Calculated properties

| Compound | Symmetry | Case | measured | Functional | Work function [eV] |
|---|---|---|---|---|---|
| TaIr(111) slab | Cmcm | - | - | r²SCAN | 4.66 |
| TmH$_{2}$(331) slab | Fm$\bar{3}$m | - | - | PBEsol | 2.26 |
| Sc$_{3}$Se$_{2}$S$_{2}$(31$\bar{1}$) slab | C2/m | - | - | r²SCAN | 3.80 |
| LiMn$_{9}$Ge$_{8}$Te$_{18}$(010) slab | Cmmm | - | - | r²SCAN | 4.59 |
| Zr$_{5}$Pb$_{2}$Te(312) slab | Cmcm | - | - | r²SCAN+rVV10 | 3.72 |
| Na$_{4}$Pd$_{2}$O(101) slab | P4/nmm | - | - | r²SCAN | 2.48 |
| Y$_{5}$ZnSe$_{4}$(310) slab | I4/m | - | - | r²SCAN | 3.00 |
| Th$_{3}$RuAsO$_{5}$(104) slab | P4/nmm | - | - | r²SCAN | 3.02 |
| Ta$_{2}$VMn$_{3}$(12$\bar{3}$2) slab | P$\bar{3}$m1 | spin polarisation off | - | r²SCAN | 3.87 |
| Fe$_{3}$Si(211) slab | Pm$\bar{3}$n | - | - | r²SCAN | 4.28 |
| W$_{5}$Mo(101) slab | Cmmm | - | - | r²SCAN+rVV10 | 4.35 |
| L12 TiAl3 | Pm-3m | (111) surface | - | PBEsol | 4.44 |
| Sn$_{2}$As(11$\bar{2}$0) slab | P$\bar{3}$m1 | - | - | r²SCAN+rVV10 | 4.24 |
| ErHg$_{2}$Cd(331) slab | Fm$\bar{3}$m | - | - | LDA | 4.39 |
| Mo$_{10}$Re$_{3}$Al(107) slab | P4/mmm | - | - | r²SCAN | 4.66 |
| RhIrP(210) slab | F$\bar{4}$3m | - | - | r²SCAN | 5.05 |
| Mg$_{6}$In$_{2}$N(111) slab | P4/mmm | - | - | r²SCAN | 3.66 |
| Ta$_{4}$WGa$_{3}$C(11$\bar{2}$0) slab | P6$_{3}$22 | - | - | r²SCAN | 4.68 |
| Nb$_{13}$Ge$_{3}$(111) slab | Fm$\bar{3}$ | - | - | r²SCAN | 3.81 |
| LiTl$_{2}$IrO$_{6}$(101) slab | P2$_{1}$/c | - | - | r²SCAN | 4.99 |
| RbAg$_{3}$Au$_{2}$(11$\bar{2}$0) slab | P6/mmm | - | - | r²SCAN | 3.46 |
| VO$_{2}$(20$\bar{1}$) slab | C2/m | - | VO2 (P21/c): work function 4.81 eV | r²SCAN | 5.50 |
| AlHf4N3 | P63/mmc | (10-12) surface | - | r²SCAN | 3.26 |
| Sc2RuAl | Fm-3m | (311) surface | - | r²SCAN | 3.60 |